crystal & space group & theory & lattice constant a [Å] & lattice constant c [Å] \\
\hline
ThRhSi$_{3}$ & I4mm & r²SCAN & 4.263 & 9.662 \\